Calculated properties

Crystal, Symmetry, System, Method, Remark, Surface energy σ [J/m2]
triclinic Be8Cd8Ge16AsP31 (1-10), P1, -, r2SCAN, -, 0.84
defect chalcopyrite CdAl2Te4 (110), -, -, r2SCAN, may be polar, 0.48
rhombohedral MgFe2Ti2Sn(PO4)6 (0001), R3, -, r2SCAN+U, -, 0.46
trigonal ordered Mg0.2Hg0.8Te (11-22), P3m1, -, r2SCAN+rVV10, -, 0.31
BiZrO4, P-1, (1-20) surface, r2SCAN, -, 0.89
hexagonal Ta3V7Si6 (10-10), P-62m, -, r2SCAN, -, 2.46
hexagonal Fe3Al2Ge (0001), P6_3/mmc, -, r2SCAN, -, 1.81
YCo3B2, P6/mmm, "(20-21) surface, no spin", RPBE, -, 1.99
Cr2Rh3, I4/mmm, (105) surface, r2SCAN, -, 2.10
tetragonal ZrAuAl2 (211), P4/mmm, -, r2SCAN, -, 1.75
tetragonal Tb2PdAg (102), P4/mmm, -, r2SCAN, -, 1.02
hexagonal CeRh3B2 (11-22), P6/mmm, -, r2SCAN, -, 1.87